aluminum boride AlB₂ (No. 191), uniaxial ε_[11-20] = +2.4%, ε_⊥ = 0 by SG4 → average DOS within approximately ±0.2 eV of the Fermi level 0.124 states/eV per atom, E_strain 8.453 meV atom⁻¹, uniaxial tensile stress (negative in compression) 12.97 GPa
Ta-Pt compound Ta₇Pt (No. 139) by MS1 → average DOS within approximately ±0.2 eV of the Fermi level 0.658 states/eV per atom
Dy₂CN₂O₂ (No. 164) by PBEsol+SOC → average DOS within approximately ±0.2 eV of the Fermi level 1.952 states/eV per atom, maximum spin magnetic moment on a single atom 4.746 μ_B, maximum on-site orbital magnetic moment (absolute value) 2.613 μ_B
La3FeBi (R3m), -1% biaxial strain in the (0001) plane by DFT (PBEsol) → average DOS within approximately ±0.2 eV of the Fermi level 0.862 states/eV per atom, E_strain 2.064 meV atom⁻¹, mean in-plane stress σ_∥ (positive = tensile) -1.193 GPa
Ba₂Pt₂SnSbGe₄ (No. 38) by HSE03+SOC → average DOS within approximately ±0.2 eV of the Fermi level 0.301 states/eV per atom
dysprosium copper phosphide DyCuP₂ (No. 119) by PBEsol+SOC → average DOS within approximately ±0.2 eV of the Fermi level 1.561 states/eV per atom, maximum spin magnetic moment on a single atom 4.503 μ_B, maximum on-site orbital magnetic moment (absolute value) 2.901 μ_B
kotulskite (PdTe), biaxially strained by +0.5% in the (0001) plane by WC → average DOS within approximately ±0.2 eV of the Fermi level 0.526 states/eV per atom, ⟨v_F⟩ 5.735 10⁵ m/s
ZnSnAsSb (No. 160) by DFT-LDA → average DOS within approximately ±0.2 eV of the Fermi level 0.050 states/eV per atom
lanthanum palladium manganese germanide LaPdMnGe₂ (No. 119), biaxially strained by +2% in the (110) plane by DFT (PBEsol) → average DOS within approximately ±0.2 eV of the Fermi level 0.521 states/eV per atom, DOS spin polarization near E_F 0.15 %, maximum spin magnetic moment on a single atom 3.432 μ_B, E_strain 7.764 meV atom⁻¹, mean in-plane stress σ_∥ (positive = tensile) 3.229 GPa
Ca-Ga compound CaGa₃ (No. 221) by mTASK → average DOS within approximately ±0.2 eV of the Fermi level 0.317 states/eV per atom, ⟨v_F⟩ 11.72 10⁵ m/s
C15 NbCr2 (Fd-3m), +1.6% uniaxial strain along [001] by DFT (PBEsol) → average DOS within approximately ±0.2 eV of the Fermi level 1.159 states/eV per atom, E_strain 1.826 meV atom⁻¹, uniaxial tensile stress (negative in compression) 2.799 GPa
hafnium gallium antimonide Hf₂GaSb₃ (No. 115), external pressure of 1.5 GPa by vdW-DF3-opt2 → average DOS within approximately ±0.2 eV of the Fermi level 0.381 states/eV per atom
Ta2Nb2Pt (Cm), +1.2% uniaxial strain along [010] by r2SCAN meta-GGA → average DOS within approximately ±0.2 eV of the Fermi level 0.759 states/eV per atom, E_strain 1.325 meV atom⁻¹, uniaxial tensile stress (negative in compression) 1.991 GPa
niobium chromium nitride NbCrN (No. 129), uniaxial ε_[001] = +2%, ε_⊥ = 0 by OFR2 → average DOS within approximately ±0.2 eV of the Fermi level 0.377 states/eV per atom, E_strain 6.492 meV atom⁻¹, uniaxial tensile stress (negative in compression) 9.342 GPa
zirconium ruthenium silicide ZrRu₃Si₂ (No. 191) by AM05 → average DOS within approximately ±0.2 eV of the Fermi level 0.780 states/eV per atom
Nb4TiCN4 (P-6m2) by r2SCAN meta-GGA → average DOS within approximately ±0.2 eV of the Fermi level 0.446 states/eV per atom
platinum nickel silicide PtNi₂Si₄ (No. 166), external pressure of 3 GPa by rev-vdW-DF2 → average DOS within approximately ±0.2 eV of the Fermi level 0.276 states/eV per atom
Ba2TaSnO6 (Fm-3m) by r2SCAN meta-GGA → average DOS within approximately ±0.2 eV of the Fermi level 0.195 states/eV per atom
SnSeTe (P-3m1) by DFT-LDA → average DOS within approximately ±0.2 eV of the Fermi level 0.678 states/eV per atom
lutetium zirconium titanium phosphide LuZrTi₂P₂ (No. 107), biaxially strained by -1.5% in the (001) plane by DFT (PBEsol) → average DOS within approximately ±0.2 eV of the Fermi level 0.672 states/eV per atom, E_strain 7.067 meV atom⁻¹, mean in-plane stress σ_∥ (positive = tensile) -4.749 GPa
Zr-W-Pt compound Zr₆WPt (No. 139), external pressure of 3 GPa by r2SCAN+SOC → average DOS within approximately ±0.2 eV of the Fermi level 0.988 states/eV per atom
Hf₄GaGeC₂ (No. 187) by MS0 → average DOS within approximately ±0.2 eV of the Fermi level 0.322 states/eV per atom
Pd-Pt-Bi compound PdPt₂Bi₂ (No. 166), biaxially strained by -1% in the (0001) plane by OFR2 → average DOS within approximately ±0.2 eV of the Fermi level 0.414 states/eV per atom, E_strain 2.124 meV atom⁻¹, mean in-plane stress σ_∥ (positive = tensile) -1.688 GPa
MgTi2Ta (Cmmm), on the lattice of MgSc2Ta by HSE12s (remark: doubtful: it relaxed to a cell whose proportions differ from the given one's by over 8%) → average DOS within approximately ±0.2 eV of the Fermi level 0.399 states/eV per atom, ⟨v_F⟩ 3.438 10⁵ m/s
Fe-Ni-Al compound Fe₂Ni₂Al (No. 166) by DFT-LDA → average DOS within approximately ±0.2 eV of the Fermi level 1.127 states/eV per atom, DOS spin polarization near E_F -55.62 %, maximum spin magnetic moment on a single atom 2.308 μ_B
Ti-Ta-Ru-Al compound TiTaRuAl₃ (No. 38) by vdW-DF3-opt1 → average DOS within approximately ±0.2 eV of the Fermi level 0.644 states/eV per atom
Rh-Cu-Al compound RhCu₂Al (No. 99) by DFT (PBEsol) → average DOS within approximately ±0.2 eV of the Fermi level 0.384 states/eV per atom, ⟨v_F⟩ 4.860 10⁵ m/s, polycrystalline shear modulus in the Voigt-Reuss-Hill approximation 59.36 GPa, E_VRH 160.3 GPa, direction-averaged Drude plasma frequency 5.007 eV, intraband plasma energy for polarisation parallel to the basal plane 5.529 eV
BaPt3 (R-3m), -4.5% uniaxial strain along [11-20], other dimensions held by HSE06 hybrid DFT → average DOS within approximately ±0.2 eV of the Fermi level 0.351 states/eV per atom, ⟨v_F⟩ 7.338 10⁵ m/s, E_strain 47.94 meV atom⁻¹, uniaxial tensile stress (negative in compression) -13.92 GPa
vanadium molybdenum chromium oxide VMo₂CrO₆ (No. 146) by DFT (PBEsol) → average DOS within approximately ±0.2 eV of the Fermi level 0.452 states/eV per atom, polycrystalline shear modulus in the Voigt-Reuss-Hill approximation 98.08 GPa, E_VRH 263.5 GPa, second-order elastic constant C11 339.1 GPa, second-order elastic constant C12 235.2 GPa, second-order elastic constant C13 221.0 GPa
vanadium ruthenium cobalt silicide VRuCoSi₃ (No. 160), +2% equibiaxial strain in (0001), other strain components zero by r2SCAN meta-GGA → average DOS within approximately ±0.2 eV of the Fermi level 0.684 states/eV per atom, E_strain 14.57 meV atom⁻¹, mean in-plane stress σ_∥ (positive = tensile) 7.818 GPa
K2NbRuO6 (Fm-3m) by TPSS (remark: doubtful: a missing or small moment may come from starting with too little spin, or none) → average DOS within approximately ±0.2 eV of the Fermi level 0.549 states/eV per atom
Ca-Mg compound CaMg (No. 221), fixed CaZn cell by BLYP → average DOS within approximately ±0.2 eV of the Fermi level 0.818 states/eV per atom, ⟨v_F⟩ 5.130 10⁵ m/s, direction-averaged Drude plasma frequency 5.273 eV, (ρλ)_avg over directions 10.90 10⁻¹⁶ Ω m²